Simulation summary

reaction Ti(N(CH3)2)4(g) + 3 [Al(CH3)2Cl]2(g) + 5/2 H2(g) → Al3Ti(s) + 3 Al(CH3)Cl2(g) + 4 CH3NCH2(g) + 9 CH4(g) by CCSD(T) with measured sublimation enthalpies and rev-vdW-DF2's formation energy of the solid → reaction enthalpy at 298 K 3.58 eV
clean (111) surface of copper, reaction HfCl4 → HfCl3* + Cl* at a full inhibitor layer of pyrrole (bound by pyrrole → C4H4N* + ½ H2; 4.0 per nm²), less one molecule per cell,, 10 Pa gas pressure, 1.48 nm² cell by transition-state theory on rev-vdW-DF2//r2SCAN+rVV10 (remark: not checked against measurements; an unconfirmed saddle; the inhibitors move aside, over an unknown barrier; with estimated vibrations) → Arrhenius activation energy of the reaction from the adsorbed state (250 °C) 1.14 eV, log10 of the rate constant of the reaction from the adsorbed state in s⁻¹ (250 °C) 2.1, log10 of the reverse rate constant in s⁻¹ (250 °C) 5.7, log10 of the forward rate per site in s⁻¹, ignoring the reverse reaction (250 °C) 2.1